| crystal | space group | method | cohesive energy by AFQMC [eV per atom] | share of the cohesive energy that comes from correlation [%] | observed |
|---|---|---|---|---|---|
| rock-salt BaTe | Fm-3m | AFQMC on cohesion (with the RPA's size correction) | 4.23 | 28 | cohesive energy 707 kJ/mol (heats of formation) |